- Y<sub>2</sub>Ir<sub>3</sub>GaSi<sub>4</sub> in No. 115, neutral vacant Si site (Va<sub>Si</sub>) (site 3 of 3), 30-atom supercell, referenced to the pure elements: r2SCAN meta-GGA (remark: doubtful: a label or description may not fit the structure that was computed) defect formation energy 1.17 eV
- Ba<sub>2</sub>LaAu(110) slab in No. 99, film thickness 13.8 Å: r2SCAN+rVV10 mean density of states in a window of roughly ±0.2 eV centred on E<sub>F</sub> 1.353 states/eV per atom
- TaPt12Al3 in P4/mmm: TM mean density of states in a window of roughly ±0.4 eV centred on E<sub>F</sub> 0.446 states/eV per atom
- α-cristobalite SiO2 in P41212, Pd substituting for Si, 1 in 8: r2SCAN meta-GGA lattice constant a 4.948 Å, length of lattice vector c 7.422 Å, avg. dopant–NN distance (4 neighbors) 1.908 Å, ΔV<sub>atom</sub>/V<sub>atom</sub> 3.951 %
- TaW<sub>2</sub>Mo(110) slab in No. 216, film thickness 11.2 Å: HLE17 work function 4.97 eV
- ScHf<sub>3</sub>Te<sub>8</sub> in No. 12, neutral Sc-on-Hf antisite (Sc<sub>Hf</sub>) (site 1 of 2), calculated in a cell of 24 atoms: rVV10 (remark: doubtful: a label or description may not fit the structure that was computed) mean density of states in a window of roughly ±0.4 eV centred on E<sub>F</sub> 0.369 states/eV per atom
- GeC in No. 10: DFT (PBEsol) (remark: doubtful: it relaxed to a cell whose proportions differ from the given one's by over 8%) average electron effective mass 0.10 mₑ
- ordered NbW<sub>1.5</sub>Mo<sub>0.5</sub>C<sub>3</sub> in No. 25, P substitutional on C (P<sub>C</sub>) (site 4 of 6), with 16.7% phosphorus: MS1 mean density of states in a window of roughly ±0.4 eV centred on E<sub>F</sub> 0.345 states/eV per atom
- Sr<sub>3</sub>GeSe<sub>4</sub> in No. 31, neutral vacant Sr site (Va<sub>Sr</sub>) (site 1 of 2), 32-atom supercell, referenced to the pure elements: HSE06 hybrid DFT defect formation energy 4.66 eV
- La<sub>3</sub>Rh<sub>2</sub>PtSn<sub>3</sub>(10-10) slab in No. 189, film thickness 12.9 Å: HSE06 hybrid DFT work function 2.63 eV
- chalcopyrite AgAlS<sub>2</sub> in No. 122, Li substitutional on Al (Li<sub>Al</sub>), 1/10 substitution: HSE06 hybrid DFT (remark: doubtful: a missing or small moment may come from starting with too little spin, or none) ΔE<sub>sub</sub> 3.70 eV
- Ga<sub>5</sub>N<sub>2</sub>As<sub>3</sub> in No. 5, neutral vacant Ga site (Va<sub>Ga</sub>) (site 3 of 3), 30-atom supercell, referenced to the pure elements: r2SCAN+D3(BJ) (remark: doubtful: it includes the strain energy of another functional's geometry) defect formation energy 3.76 eV